Simulation summary

When the etch step *Ga + *OH + HF(g) + HF(g) → *Ga-F + HF(g) + H2O(g) (HF turning OH into H2O, with a second HF as the proton's relay) on GaN(10-10) with each topmost Ga capped by one OH and each topmost N by one H (0.99 nm² cell) is calculated with RPBE//r²SCAN+rVV10 (remark: not checked against measurements; a higher saddle may lie on the way; the saddle covers only a later part of the step; the saddle covers only part of the step), the reverse activation energy relative to the adsorbed products is 0.05 eV.

We ran hybrid DFT (HSE06) on a near-interface Ge dangling bond with three Ge back-bonds at GeO2/Ge(001) (0.9 Å into the Ge from interface 1, total charge 0, reaction: Ge-H + H2O → Ge-OH + H2) (remark: one path at one site in one model; the products have a lower arrangement; not checked against measurements) and found that its reverse energy barrier is 0.76 eV and its reaction energy (negative = exothermic) is 1.02 eV.

When vacant O site near the boundary between non-crystalline Al2O3 and non-crystalline InGaZn4O7 (0.2 Å into the amorphous InGaZn4O7 from interface 2, total charge 0, reaction: the O vacancy + H2 → 2 H on its cations) is calculated with HISS (remark: one path at one site in one model; an end point may not be fully relaxed; the path dips below its end; not checked against measurements), the reverse energy barrier is 0.75 eV and the reaction energy (negative = exothermic) is 0.07 eV.

When the etch step (*O)3Sn(OH) + HF(g) → (*O)3SnF + H2O(g) (HF replacing OH; Sn in place of the reacting Si atom) on α-cristobalite SiO2 cut along the (101) plane and hydroxylated to 4.9 Q³ Si–OH groups per nm² (1.63 nm² cell) is calculated with HSE06-D3(BJ)//r²SCAN+rVV10 (remark: r2SCAN+rVV10 missed its lab check on barriers; a higher saddle may lie on the way; the saddle covers only a later part of the step; the saddle covers only part of the step), the reverse activation energy relative to the adsorbed products is 0.12 eV.

When a regular Si-O bond near the interface of nitrided SiO2 on 4H-SiC(11-20) (0.7 Å into the amorphous SiO2 from interface 1, total charge 0, reaction: Si-O + HF → Si-F + H-O) is calculated with HISS (remark: one path at one site in one model; an end point may not be fully relaxed; the path dips below its end; not checked against measurements), the reverse energy barrier is 0.19 eV and the reaction energy (negative = exothermic) is 0.99 eV.

We ran RPBE//r²SCAN+rVV10 on the etch step *ZrF + HF(g) → *ZrF-F + H (on 1 O) (HF splitting its H-F bond; once the site has reacted with 1 HF) on bare monoclinic ZrO2(-111) (1.33 nm² cell) (remark: not checked against measurements; a higher saddle may lie on the way; the saddle covers only a later part of the step; the saddle covers only part of the step) and found that its reverse activation barrier, Ea,rev is -0.04 eV.

We ran RPBE on a regular Al-Sn bond near the interface of amorphous Al2O3 on SnO(001) (0.7 Å into the SnO from interface 1, total charge 0, reaction: Al-Sn + H2 → Al-H + H-Sn) (remark: one path at one site in one model; not checked against measurements) and found that its reverse energy barrier is 0.07 eV.

When the etch step (*Si)2(*SiH)Si(OH) + H2O(g) + NH3(g) → (*Si)(*SiH)Si(OH)2 + *SiH + NH3(g) (H2O breaking the Si-Si back bond, with NH3 as the proton's relay) on (100) silicon with a 2×1 dimer reconstruction and every dimer atom singly H-terminated (1.18 nm² cell) is calculated with r²SCAN+rVV10 (remark: this method missed its lab check on barriers; a higher saddle may lie on the way; the saddle covers only a later part of the step; the saddle covers only part of the step), the reverse activation energy relative to the adsorbed products is 1.33 eV.

When the reaction SiH3* → SiH2* + H* (decomposition of an adsorbed fragment; the group's H moves to a surface Si atom that is three or more bonds from its site, and its Si atom bonds to a surface Si atom that is bonded to its site) at the two atoms of one dimer (Si-SiH3 and Si-H) on otherwise adsorbate-free Si(001) 2×1 surface with one Ge atom in the subsurface directly under the adsorption site (2.36 nm² cell) is calculated with RPBE//r²SCAN+rVV10 (remark: r2SCAN+rVV10 missed its lab check on barriers; a bare dimer is flat rather than buckled in some state; a spin crossing wasn't calculated; a structure isn't fully relaxed; the product isn't quite the equation's), the backward barrier from an intermediate is 0.41 eV.

We ran hybrid DFT (HSE06) on a threefold-coordinated Ga with a dangling bond, bonded to two As and one O, near the interface of Al2O3 on the Ga-terminated GaAs(001) surface (0.5 Å into the GaAs from interface 2, the lower cation-terminated (001) face of GaAs against Al2O3, total charge +1, reaction: Ga-H → bare Ga + H in a nearby bond) (remark: one path at one site in one model; not checked against measurements) and found that its reverse energy barrier is 0.13 eV.

We ran DFT (r2SCAN) on vacant O site near the boundary between non-crystalline HfO2 and non-crystalline In2O3 (6.5 Å into the amorphous In2O3 from interface 1, total charge 0, reaction: the O vacancy + H2 → 2 H on its cations) (remark: one path at one site in one model; more than one step, with one saddle converged; not checked against measurements) and found that its reverse energy barrier is 0.71 eV.

We ran HISS on an O vacancy near the interface of amorphous HfO2 on amorphous SiO2 (0.3 Å into the amorphous HfO2 from interface 1, total charge +1, reaction: H in the O vacancy → the vacancy + H on a nearby anion) (remark: one path at one site in one model; the products have a lower arrangement; not checked against measurements) and found that its reverse energy barrier is 0.15 eV and its reaction energy (negative = exothermic) is 2.18 eV.